First-principles data

When SnHf2TiO8 [No. 156] is calculated with PBEsol, the electron effective mass m* is 1.25 mₑ.